Relaxed structures from a DFT study of a W vacancy near the interface of amorphous HfO2 on monolayer WSe2

They can include metastable forms and reference structures, such as a clean host or a free molecule. Learned potentials proposed many of the starting structures, and made any amorphous part.

A periodic cell (H8Hf50O104Se32W15, charge -4), relaxed in r2SCAN+rVV10:
209
Lattice="13.1978 0 0 0 11.4296 0 0 0 20.1295" pbc="T T T"
Se 8.901 0.729 1.394
Se 10.471 3.567 1.464
Se 5.367 6.381 1.544
Se 8.707 6.417 1.467
Se 12.07 6.403 1.539
Se 10.433 9.246 1.489
Se 7.078 9.433 1.546
Se 12.121 0.695 1.56
Se 7.047 3.42 1.568
Se 0.509 3.544 1.576
Se 3.712 3.504 1.608
Se 2.117 6.423 1.613
Se 0.509 9.276 1.595
Se 2.141 0.674 1.653
Se 5.438 0.67 1.72
Se 3.733 9.322 1.658
W 8.892 2.549 3.127
W 7.078 5.419 3.14
W 10.385 5.452 3.146
W 8.769 8.33 3.129
W 10.438 11.132 3.139
W 12.032 2.62 3.21
W 0.462 5.443 3.242
W 3.748 5.42 3.241
W 5.402 8.311 3.197
W 12.03 8.303 3.21
W 2.097 2.583 3.304
W 5.304 2.586 3.285
W 2.124 8.319 3.289
W 0.492 11.176 3.295
W 3.715 11.165 3.369
Se 8.659 0.654 4.65
Se 7.153 3.476 4.768
Se 10.382 3.587 4.849
Se 5.46 6.393 4.812
Se 8.715 6.42 4.778
Se 7.089 9.336 4.776
Se 10.352 9.266 4.84
Se 11.976 0.702 4.883
Se 0.425 3.561 4.929
Se 2.095 6.393 4.904
Se 11.982 6.403 4.872
Se 0.445 9.241 4.933
Se 2.081 0.693 5.015
Se 3.711 3.573 4.953
Se 3.814 9.219 4.954
Se 5.433 0.762 5.075
H 3.055 5.917 6.918
H 5.969 6.578 7.01
O 5.463 3.469 7.244
H 8.451 7.193 7.219
H 0.374 0.327 7.474
O 3.559 6.098 7.729
O 0.128 10.855 7.738
O 0.949 2.061 7.771
O 10.93 2.566 7.78
Hf 5.941 1.669 7.865
O 6.191 6.282 7.915
O 8.399 7.764 8.002
O 2.808 9.38 8.215
O 4.024 0.961 8.306
O 7.947 1.348 8.405
Hf 12.669 3.109 8.591
O 13.078 5 8.555
O 1.039 7.652 8.552
Hf 5.025 4.677 8.725
O 11.935 8.639 8.92
O 6.019 11.12 8.898
O 10.676 6.389 9.038
Hf 2.399 1.884 9.084
O 3.188 3.784 9.146
Hf 2.995 7.5 9.107
Hf 0.666 9.638 9.105
Hf 9.867 2.034 9.274
Hf 10.008 8.256 9.305
O 5.014 8.521 9.348
Hf 4.078 10.478 9.289
Hf 6.837 7.483 9.475
O 5.838 2.875 9.638
O 8.744 3.756 9.589
Hf 12.733 6.677 9.566
O 9.834 11.236 9.655
O 2.099 11.395 9.823
O 8.11 9.21 9.882
Hf 7.763 11.245 9.857
O 11.808 1.337 10.088
O 0.852 2.917 10.216
O 6.497 5.477 10.219
O 4.083 6.051 10.22
O 11.264 3.619 10.332
Hf 9.903 5.172 10.597
O 1.638 6.23 10.607
O 2.247 9.032 10.637
O 8.801 7.037 10.728
O 13.033 10.562 10.913
Hf 7.247 3.308 10.991
Hf 2.372 4.354 10.985
O 8.334 1.456 11.053
O 3.182 2.116 11.133
O 13.119 8.008 11.199
O 10.493 9.01 11.22
Hf 11.153 11.153 11.219
O 11.56 6.054 11.403
O 4.296 10.751 11.358
O 6.396 7.847 11.602
Hf 12.635 2.651 11.742
O 7.039 10.507 11.698
Hf 1.666 10.956 11.847
Hf 5.236 6.073 11.907
O 8.825 4.346 12.113
Hf 1.734 7.722 12.141
Hf 8.449 8.773 12.075
O 6.264 1.897 12.319
Hf 4.366 1.257 12.433
O 0.876 4.197 12.364
O 3.755 4.684 12.379
O 11.171 1.309 12.528
O 6.3 4.422 12.535
O 3.824 7.803 12.49
O 0.708 1.208 12.639
Hf 5.291 9.373 12.641
Hf 11.707 7.642 12.666
O 9.335 10.65 12.907
Hf 7.606 0.508 13.166
O 1.352 9.452 13.171
O 11.758 3.702 13.287
O 2.914 0.142 13.353
O 9.747 8.055 13.52
O 0.442 7.01 13.558
O 7.176 8.947 13.734
O 5.57 11.271 13.664
O 8.577 2.229 13.791
O 11.96 9.424 13.791
Hf 7.838 4.218 13.931
O 3.663 2.457 13.985
Hf 0.008 5.01 14.098
O 7.965 6.218 14.143
O 11.421 6.175 14.149
O 5.251 6.303 14.078
Hf 10.55 2.37 14.185
Hf 4.288 4.336 14.411
Hf 1.834 1.505 14.465
O 2.689 5.569 14.574
O 4.838 8.98 14.656
O 0.618 3.066 14.798
Hf 10.245 9.951 14.792
O 10.672 0.527 15.005
O 6.233 3.827 15.079
O 9.578 4.238 15.135
O 7.629 0.066 15.158
Hf 9.744 6.47 15.189
Hf 3.528 7.262 15.244
Hf 6.648 7.578 15.167
Hf 0.353 9.316 15.168
O 1.156 11.238 15.446
O 2.197 8.645 15.741
Hf 5.597 10.727 15.662
O 10.15 8.291 16.012
O 11.441 2.606 16.067
O 13.134 5.122 16.099
O 11.936 10.106 16.263
O 5.192 7.077 16.435
O 2.247 2.078 16.452
O 4.194 3.976 16.514
O 7.944 6.821 16.501
O 13.146 7.793 16.608
O 6.631 9.384 16.698
O 6.005 1.133 16.77
O 9.528 10.662 16.828
O 8.069 2.848 16.901
Hf 0.191 3.191 16.881
O 3.961 11.091 16.853
Hf 11.391 0.566 17.006
O 2.948 6.524 17.046
Hf 8.184 0.759 17.077
Hf 6.143 3.373 17.093
O 10.231 5.798 17.076
Hf 10.052 3.716 17.243
Hf 1.906 0.126 17.409
O 0.033 1.178 17.568
Hf 12.378 6.135 17.803
Hf 1.7 7.942 17.808
O 9.923 1.632 17.885
Hf 10.568 9.017 17.892
Hf 3.15 3.122 18.074
O 11.876 4.088 18.121
O 6.41 5.115 18.062
O 1.394 9.886 18.204
O 1.357 3.773 18.335
Hf 4.687 6.423 18.251
Hf 8.077 6.426 18.403
Hf 4.997 0.536 18.567
O 8.764 8.42 18.631
O 7.25 0.022 18.668
O 5.142 2.623 18.687
O 11.355 10.729 18.739
O 3.026 1.155 18.792
O 0.773 6.575 18.85
O 11.339 7.516 18.779
O 8.966 4.569 18.902
O 6.38 7.453 18.916
O 3.566 8.01 18.95
Hf 6.926 9.421 18.903
O 3.548 4.947 19.144
H 4.013 8.858 19.218
O 5.08 10.083 19.189
H 2.641 5.278 19.305
H 8.522 4.002 19.553
H 11.581 11.031 19.632

A periodic cell (H8Hf50O104Se32W15, charge -1, net moment 1 μB), relaxed in r2SCAN+rVV10:
209
Lattice="13.1978 0 0 0 11.4296 0 0 0 20.1295" pbc="T T T"
Se 8.914 0.785 1.489
Se 10.49 3.609 1.518
Se 8.751 6.413 1.475
Se 7.097 9.296 1.472
Se 10.402 9.346 1.529
Se 12.182 0.789 1.559
Se 7.082 3.489 1.613
Se 0.546 3.619 1.598
Se 5.394 6.396 1.55
Se 2.146 6.492 1.616
Se 12.095 6.481 1.552
Se 0.524 9.347 1.599
Se 2.185 0.746 1.688
Se 3.774 3.558 1.652
Se 3.772 9.401 1.661
Se 5.537 0.708 1.835
W 8.714 8.315 3.134
W 10.476 11.305 3.139
W 8.889 2.67 3.226
W 12.084 2.676 3.246
W 7.115 5.48 3.176
W 10.428 5.524 3.175
W 5.449 8.341 3.17
W 12.045 8.384 3.217
W 2.136 2.656 3.33
W 5.383 2.654 3.349
W 0.491 5.528 3.258
W 3.765 5.492 3.263
W 2.149 8.392 3.295
W 0.512 11.228 3.309
W 3.783 11.251 3.404
Se 7.119 9.399 4.686
Se 8.764 0.816 4.78
Se 8.757 6.449 4.824
Se 5.473 6.453 4.829
Se 10.326 9.368 4.804
Se 12.027 0.774 4.925
Se 7.173 3.594 4.866
Se 10.453 3.679 4.893
Se 2.121 6.476 4.924
Se 12.018 6.497 4.896
Se 0.464 9.306 4.948
Se 2.106 0.757 5.026
Se 0.474 3.647 4.955
Se 3.747 3.646 4.985
Se 3.853 9.284 4.958
Se 5.43 0.832 5.128
H 5.832 6.637 7.056
H 2.829 5.687 7.165
O 5.468 3.458 7.259
H 8.457 7.045 7.305
H 0.349 0.337 7.545
O 3.528 6.069 7.713
O 0.106 10.839 7.717
O 0.915 2.055 7.771
O 10.932 2.517 7.794
O 6.124 6.29 7.914
Hf 5.921 1.681 7.984
O 8.374 7.716 7.997
O 2.796 9.364 8.194
O 3.992 0.949 8.303
O 7.93 1.33 8.426
O 13.067 5.004 8.507
O 1.022 7.644 8.545
Hf 12.651 3.122 8.618
Hf 4.992 4.673 8.74
O 11.916 8.618 8.91
O 5.997 11.107 8.914
O 10.654 6.37 9.029
Hf 2.367 1.871 9.093
O 3.153 3.774 9.136
Hf 2.974 7.496 9.12
Hf 0.634 9.626 9.11
Hf 9.871 2.001 9.309
Hf 9.988 8.237 9.309
O 4.984 8.503 9.35
Hf 4.049 10.462 9.286
Hf 6.812 7.462 9.488
O 8.736 3.727 9.59
Hf 12.713 6.664 9.56
O 5.792 2.862 9.674
O 9.828 11.197 9.679
O 2.067 11.375 9.81
O 8.086 9.179 9.862
Hf 7.76 11.211 9.864
O 11.753 1.318 10.179
O 0.822 2.904 10.231
O 6.475 5.454 10.202
O 4.057 6.026 10.228
O 11.262 3.614 10.331
Hf 9.887 5.156 10.596
O 1.613 6.217 10.602
O 2.233 9.012 10.624
O 8.772 7.01 10.727
O 13.018 10.548 10.921
Hf 7.252 3.287 11
Hf 2.344 4.341 10.995
O 8.341 1.427 11.068
O 3.153 2.095 11.128
O 13.1 7.994 11.196
O 10.47 8.966 11.216
Hf 11.129 11.109 11.282
O 11.542 6.042 11.396
O 4.263 10.74 11.354
O 6.367 7.82 11.596
O 7.026 10.477 11.688
Hf 12.61 2.632 11.782
Hf 1.657 10.96 11.84
Hf 5.21 6.041 11.904
O 8.819 4.31 12.112
Hf 1.703 7.71 12.138
Hf 8.425 8.736 12.07
O 6.257 1.873 12.302
Hf 4.353 1.254 12.427
O 0.854 4.205 12.378
O 3.732 4.659 12.391
O 6.294 4.401 12.521
O 3.796 7.782 12.476
O 11.194 1.254 12.638
Hf 5.256 9.351 12.611
O 0.711 1.208 12.652
Hf 11.676 7.628 12.657
O 9.336 10.633 12.875
Hf 7.607 0.486 13.142
O 1.339 9.456 13.166
O 11.756 3.684 13.328
O 2.911 0.131 13.355
O 9.717 8.027 13.512
O 0.418 7.056 13.604
O 5.571 11.263 13.639
O 7.139 8.924 13.721
O 11.905 9.466 13.712
O 8.538 2.213 13.796
Hf 7.813 4.189 13.923
O 3.652 2.442 13.991
Hf 0.009 5.012 14.123
O 7.948 6.192 14.097
O 11.411 6.161 14.148
O 5.21 6.273 14.069
Hf 10.513 2.365 14.221
Hf 4.244 4.323 14.427
Hf 1.83 1.49 14.464
O 2.645 5.565 14.588
O 4.794 8.964 14.635
O 0.644 3.082 14.828
Hf 10.217 9.961 14.778
O 6.203 3.825 15.073
O 9.568 4.223 15.137
Hf 6.611 7.518 15.098
Hf 0.318 9.317 15.102
O 7.671 11.373 15.138
O 10.386 0.565 15.161
Hf 9.721 6.446 15.16
Hf 3.48 7.259 15.252
O 1.159 11.207 15.442
Hf 5.602 10.698 15.595
O 2.11 8.613 15.781
O 10.145 8.282 15.966
O 11.454 2.576 16.09
O 13.117 5.132 16.137
O 11.905 10.17 16.125
O 7.916 6.809 16.442
O 5.164 7.073 16.414
O 2.249 2.043 16.471
O 4.18 3.964 16.532
O 6.018 1.104 16.682
O 13.002 7.883 16.73
O 6.632 9.338 16.654
O 3.971 11.044 16.822
O 8.08 2.827 16.889
Hf 0.193 3.179 16.893
Hf 8.224 0.738 17.012
Hf 11.371 0.541 17.072
Hf 6.146 3.35 17.072
O 10.162 5.796 17.099
O 2.92 6.536 17.069
O 9.556 10.601 17.053
Hf 10.053 3.692 17.254
Hf 1.905 0.101 17.399
O 0.04 1.149 17.584
Hf 1.669 7.959 17.832
Hf 10.676 8.921 17.825
O 9.927 1.629 17.949
Hf 12.36 6.109 17.862
O 6.416 5.09 18.041
Hf 3.159 3.085 18.079
O 11.864 4.076 18.151
Hf 4.692 6.415 18.225
Hf 8.12 6.391 18.323
O 1.347 9.905 18.297
O 1.367 3.738 18.361
Hf 5.019 0.481 18.458
O 7.255 0.018 18.6
O 8.811 8.358 18.598
O 5.166 2.559 18.669
Hf 6.986 9.384 18.682
O 11.599 10.575 18.731
O 3.052 1.101 18.791
O 8.964 4.533 18.927
O 0.771 6.573 18.882
O 6.406 7.432 18.884
O 11.279 7.424 18.883
O 3.573 8.013 18.964
H 12.523 10.456 19.007
O 3.566 4.928 19.154
H 4.058 8.854 19.19
O 5.159 10.066 19.184
H 2.648 5.254 19.254
H 8.44 3.948 19.493

A periodic cell (H8Hf50O104Se32W15, charge +3, net moment 1 μB), relaxed in r2SCAN+rVV10:
209
Lattice="13.1978 0 0 0 11.4296 0 0 0 20.1295" pbc="T T T"
Se 8.775 0.641 1.536
Se 12.042 0.615 1.534
Se 10.418 3.485 1.5
Se 5.344 6.275 1.543
Se 8.678 6.309 1.509
Se 2.06 0.599 1.59
Se 3.68 3.441 1.575
Se 7.014 3.412 1.55
Se 0.444 3.46 1.579
Se 2.081 6.343 1.59
Se 12.001 6.33 1.574
Se 0.435 9.18 1.567
Se 3.737 9.227 1.626
Se 10.322 9.195 1.571
Se 5.387 0.61 1.698
Se 7.048 9.23 1.662
W 11.985 2.493 3.234
W 8.789 2.553 3.166
W 3.699 5.334 3.244
W 0.45 5.385 3.239
W 7.038 5.351 3.189
W 10.326 5.379 3.197
W 5.375 8.156 3.209
W 8.685 8.155 3.215
W 11.982 8.225 3.232
W 10.42 11.133 3.218
W 2.065 2.49 3.271
W 5.307 2.555 3.259
W 2.064 8.249 3.26
W 0.434 11.064 3.273
W 3.663 11.13 3.304
Se 8.646 0.595 4.72
Se 7.075 3.428 4.84
Se 7.015 9.135 4.837
Se 5.384 0.629 4.899
Se 11.994 0.623 4.948
Se 0.413 3.478 4.91
Se 10.354 3.481 4.897
Se 2.067 6.33 4.913
Se 5.378 6.259 4.86
Se 8.671 6.275 4.889
Se 11.963 6.323 4.902
Se 0.415 9.165 4.947
Se 3.764 9.171 4.912
Se 10.298 9.195 4.88
Se 2.033 0.61 4.987
Se 3.689 3.464 4.958
H 5.669 6.853 7.121
O 5.481 3.469 7.253
H 8.505 6.92 7.43
H 2.643 5.413 7.487
H 0.356 0.284 7.586
O 3.446 5.937 7.621
O 0.925 2.093 7.75
O 0.112 10.774 7.659
O 10.99 2.52 7.822
O 6.003 6.413 7.91
O 3.236 9.289 7.885
O 8.388 7.691 7.999
Hf 5.969 1.755 8.137
O 4.028 0.995 8.217
O 7.982 1.364 8.44
O 13.135 5.064 8.387
O 1.062 7.744 8.475
Hf 12.691 3.198 8.637
Hf 4.972 4.729 8.739
Hf 3.046 7.59 8.928
O 11.892 8.643 8.857
O 10.67 6.382 8.995
O 6.025 11.188 8.974
Hf 2.393 1.876 9.053
O 3.198 3.755 9.215
Hf 0.518 9.649 9.212
Hf 4.094 10.467 9.232
Hf 9.987 8.251 9.33
Hf 9.917 2.028 9.362
Hf 12.746 6.699 9.493
Hf 6.829 7.511 9.519
O 5.098 8.566 9.456
O 8.789 3.777 9.608
O 2.074 11.328 9.626
O 5.796 2.917 9.729
O 9.88 11.234 9.745
O 8.112 9.205 9.853
Hf 7.825 11.237 9.896
O 0.849 2.95 10.241
O 6.444 5.492 10.159
O 3.989 6.085 10.18
O 11.703 1.4 10.329
O 11.361 3.728 10.325
O 2.363 9.001 10.366
Hf 9.946 5.21 10.603
O 1.49 6.239 10.603
O 8.819 7.038 10.756
O 13.096 10.726 10.93
Hf 7.311 3.363 11.031
Hf 2.287 4.454 10.988
O 8.391 1.483 11.082
O 3.052 1.789 11.112
O 13.141 8.184 11.053
O 10.49 9.007 11.214
O 11.622 6.165 11.338
O 4.239 10.754 11.35
Hf 11.165 11.139 11.411
O 6.421 7.823 11.631
O 7.077 10.511 11.695
Hf 1.79 11.292 11.729
Hf 12.619 2.728 11.847
Hf 5.178 6.088 11.866
Hf 1.743 7.844 11.981
O 8.877 4.354 12.123
Hf 8.45 8.761 12.107
O 6.319 1.952 12.309
Hf 4.431 1.295 12.445
O 0.868 4.267 12.427
O 3.735 4.674 12.357
O 3.801 7.827 12.405
O 6.343 4.499 12.515
Hf 11.725 7.723 12.609
Hf 5.258 9.378 12.563
O 0.773 1.356 12.701
O 11.279 1.285 12.792
O 9.376 10.698 12.897
O 1.464 9.66 12.973
Hf 7.659 0.547 13.141
O 2.977 0.251 13.392
O 11.801 3.767 13.41
O 0.481 7.203 13.482
O 9.786 8.11 13.536
O 11.928 9.661 13.502
O 5.607 11.317 13.592
O 7.128 8.965 13.734
O 8.56 2.281 13.823
Hf 7.854 4.265 13.928
O 3.746 2.545 13.976
O 5.185 6.338 14.027
O 8.012 6.268 14.09
O 11.492 6.277 14.148
Hf 0.082 5.137 14.195
Hf 10.536 2.434 14.285
Hf 4.274 4.432 14.441
Hf 1.931 1.66 14.471
O 2.62 5.633 14.592
O 4.719 9.035 14.592
Hf 0.459 9.653 14.766
Hf 10.292 10.037 14.794
O 0.727 3.235 14.91
O 6.237 3.933 15.083
Hf 6.608 7.536 15.062
O 7.676 11.352 15.123
O 9.61 4.294 15.17
Hf 9.789 6.517 15.171
Hf 3.398 7.351 15.242
O 10.185 0.664 15.33
O 1.313 11.347 15.404
Hf 5.613 10.742 15.53
O 1.828 8.567 15.751
O 12.05 10.367 15.888
O 10.221 8.353 15.975
O 11.508 2.597 16.128
O 13.082 5.238 16.259
O 7.931 6.873 16.428
O 5.115 7.108 16.364
O 2.325 2.106 16.504
O 6.045 1.151 16.629
O 4.213 4.055 16.556
O 6.612 9.323 16.575
O 4.01 11.055 16.823
Hf 8.344 0.748 16.922
O 8.131 2.837 16.9
Hf 0.213 3.249 16.94
Hf 6.187 3.372 17.047
Hf 11.421 0.531 17.131
O 2.86 6.657 17.073
O 10.164 5.848 17.157
O 12.682 7.949 17.211
O 9.692 10.557 17.156
Hf 10.076 3.703 17.282
Hf 1.954 0.159 17.411
O 0.104 1.178 17.598
Hf 1.538 7.999 17.865
Hf 10.794 8.801 17.887
O 9.986 1.651 18.004
O 6.439 5.124 18.034
Hf 3.206 3.127 18.092
Hf 12.309 6.074 18.118
Hf 4.688 6.466 18.178
O 11.853 4.037 18.259
Hf 8.149 6.403 18.287
O 1.387 9.958 18.342
Hf 5.08 0.498 18.4
O 1.402 3.748 18.433
O 7.318 0.005 18.5
Hf 7.021 9.39 18.515
O 8.805 8.355 18.642
O 5.218 2.575 18.671
O 11.8 10.463 18.677
O 3.11 1.124 18.812
H 12.767 10.324 18.787
O 6.395 7.463 18.915
O 8.959 4.532 18.966
O 0.796 6.587 19.043
O 3.548 8.036 18.993
O 3.58 4.996 19.17
H 2.65 5.308 19.21
O 11.099 7.279 19.173
H 4.045 8.874 19.169
O 5.253 10.11 19.229
H 8.322 3.923 19.361

A periodic cell (H8Hf50O104Se32W15, charge +3, net moment 1 μB), relaxed in r2SCAN+rVV10:
209
Lattice="13.1978 0 0 0 11.4296 0 0 0 20.1295" pbc="T T T"
Se 12.019 0.583 1.538
Se 10.401 3.433 1.497
Se 5.326 6.223 1.529
Se 8.68 6.247 1.503
Se 2.02 0.568 1.591
Se 0.417 3.419 1.593
Se 3.634 3.422 1.57
Se 6.994 3.37 1.572
Se 2.053 6.306 1.598
Se 11.995 6.286 1.587
Se 0.424 9.141 1.579
Se 3.714 9.191 1.625
Se 10.317 9.151 1.584
Se 5.349 0.587 1.747
Se 7.04 9.139 1.676
Se 8.64 0.524 1.759
W 8.798 2.569 3.199
W 7.026 5.325 3.197
W 10.312 5.315 3.215
W 5.343 8.083 3.203
W 8.705 8.064 3.221
W 2.052 2.449 3.286
W 11.946 2.451 3.258
W 5.244 2.567 3.272
W 0.413 5.33 3.259
W 3.687 5.317 3.252
W 2.059 8.211 3.274
W 11.98 8.198 3.253
W 0.401 11.022 3.292
W 3.605 11.101 3.307
W 10.473 11.082 3.255
Se 8.623 0.551 4.694
Se 7.026 9.119 4.761
Se 5.367 0.624 4.859
Se 0.392 3.436 4.933
Se 7.046 3.401 4.852
Se 10.345 3.442 4.95
Se 5.367 6.227 4.879
Se 8.664 6.218 4.911
Se 2.043 6.296 4.923
Se 11.952 6.281 4.919
Se 3.763 9.143 4.918
Se 10.291 9.14 4.904
Se 2.013 0.575 5.013
Se 11.988 0.591 5.003
Se 3.647 3.452 4.983
Se 0.411 9.123 4.971
H 5.653 6.878 7.131
O 5.48 3.478 7.254
H 8.508 6.928 7.429
H 2.648 5.435 7.476
H 0.36 0.296 7.601
O 3.452 5.955 7.624
O 0.11 10.787 7.666
O 0.928 2.093 7.756
O 10.995 2.525 7.821
O 6.002 6.43 7.909
O 3.238 9.297 7.891
O 8.391 7.702 7.994
Hf 5.973 1.77 8.145
O 4.032 1.005 8.209
O 7.988 1.374 8.432
O 13.139 5.071 8.39
O 1.065 7.754 8.477
Hf 12.697 3.204 8.639
Hf 4.973 4.743 8.738
Hf 3.046 7.6 8.935
O 11.896 8.651 8.855
O 10.674 6.39 8.992
O 6.029 11.202 8.972
Hf 2.4 1.885 9.055
O 3.201 3.767 9.213
Hf 0.521 9.658 9.215
Hf 4.098 10.478 9.232
Hf 9.991 8.259 9.326
Hf 9.926 2.04 9.367
Hf 12.749 6.707 9.493
Hf 6.834 7.522 9.519
O 5.103 8.58 9.463
O 8.793 3.788 9.604
O 2.08 11.338 9.627
O 5.798 2.93 9.731
O 9.887 11.247 9.744
O 8.118 9.216 9.847
Hf 7.831 11.247 9.892
O 0.855 2.962 10.242
O 6.449 5.503 10.155
O 3.994 6.094 10.181
O 11.715 1.408 10.326
O 11.36 3.732 10.323
O 2.362 9.014 10.372
Hf 9.95 5.22 10.601
O 1.497 6.252 10.602
O 8.822 7.049 10.751
O 13.101 10.733 10.932
Hf 7.317 3.375 11.03
Hf 2.292 4.465 10.988
O 8.395 1.494 11.075
O 3.057 1.801 11.111
O 13.143 8.191 11.054
O 10.494 9.017 11.21
O 11.626 6.172 11.336
O 4.24 10.766 11.349
Hf 11.171 11.149 11.411
O 6.428 7.832 11.631
O 7.081 10.522 11.688
Hf 1.796 11.297 11.731
Hf 12.627 2.735 11.847
Hf 5.183 6.097 11.865
Hf 1.744 7.855 11.985
O 8.882 4.364 12.121
Hf 8.455 8.773 12.103
O 6.324 1.962 12.305
Hf 4.435 1.308 12.445
O 0.874 4.278 12.425
O 3.741 4.681 12.356
O 3.804 7.835 12.402
O 6.349 4.509 12.511
Hf 11.726 7.732 12.609
Hf 5.261 9.388 12.557
O 0.778 1.364 12.701
O 11.282 1.295 12.787
O 9.379 10.708 12.892
O 1.466 9.669 12.978
Hf 7.662 0.556 13.136
O 2.983 0.26 13.393
O 11.808 3.775 13.408
O 0.481 7.215 13.485
O 9.785 8.118 13.53
O 11.928 9.668 13.504
O 5.611 11.328 13.585
O 7.132 8.979 13.729
O 8.562 2.289 13.816
Hf 7.856 4.272 13.927
O 3.749 2.554 13.976
O 5.188 6.345 14.024
O 8.012 6.274 14.089
O 11.492 6.284 14.143
Hf 0.085 5.147 14.193
Hf 10.539 2.446 14.281
Hf 4.273 4.441 14.441
Hf 1.934 1.667 14.474
O 2.621 5.644 14.588
O 4.724 9.045 14.585
Hf 0.458 9.657 14.771
Hf 10.291 10.05 14.793
O 0.734 3.245 14.911
O 6.238 3.939 15.079
Hf 6.611 7.548 15.056
O 7.679 11.361 15.115
O 9.614 4.301 15.16
Hf 9.788 6.526 15.166
Hf 3.404 7.361 15.239
O 10.187 0.679 15.324
O 1.315 11.352 15.406
Hf 5.614 10.754 15.522
O 1.84 8.578 15.748
O 12.049 10.382 15.886
O 10.227 8.361 15.967
O 11.511 2.607 16.125
O 13.082 5.25 16.252
O 7.933 6.899 16.424
O 5.123 7.12 16.36
O 2.338 2.111 16.503
O 6.049 1.161 16.621
O 4.218 4.067 16.557
O 6.611 9.338 16.568
O 4.014 11.061 16.821
Hf 8.347 0.76 16.913
O 8.135 2.849 16.892
Hf 0.214 3.267 16.941
Hf 6.192 3.385 17.044
Hf 11.425 0.547 17.125
O 10.147 5.851 17.149
O 2.868 6.663 17.069
O 9.693 10.569 17.141
O 12.692 7.967 17.192
Hf 10.08 3.714 17.279
Hf 1.954 0.17 17.413
O 0.108 1.192 17.595
Hf 1.546 8.009 17.859
Hf 10.806 8.819 17.876
O 9.988 1.66 18.003
O 6.452 5.137 18.026
Hf 3.212 3.136 18.093
Hf 12.311 6.099 18.113
Hf 4.696 6.476 18.173
O 11.856 4.056 18.252
Hf 8.166 6.416 18.279
O 1.39 9.968 18.342
Hf 5.085 0.507 18.39
O 1.409 3.756 18.432
O 7.327 0.017 18.494
Hf 7.028 9.401 18.502
O 8.808 8.373 18.64
O 5.227 2.581 18.669
O 11.802 10.482 18.675
O 3.118 1.131 18.814
H 12.768 10.343 18.789
O 6.402 7.476 18.915
O 8.963 4.537 18.967
O 0.801 6.596 19.026
O 3.56 8.051 18.977
O 11.093 7.299 19.146
O 3.591 5.004 19.167
H 2.663 5.319 19.215
H 4.053 8.886 19.171
O 5.269 10.131 19.244
H 8.318 3.932 19.355
